DFT results

compound	symmetry	case	theory	remark	highest-frequency Γ mode without LO–TO splitting [cm^-1]
rhombohedral Ti₅RuAlC₃	R3m	-	MACE-MPA-0 (machine-learned potential)	without LO-TO splitting	659
Ba2Ag2PSb	P-6m2	-	SevenNet-0 (machine-learned potential)	without LO-TO splitting	149
ScSbSeTe₂	-	2D slab	PBE	without LO-TO splitting	236
trigonal ZrSiC₂	P3m1	+2% biaxial strain in the (0001) plane, other dimensions held	MACE-MPA-0 (machine-learned potential)	without LO-TO splitting	664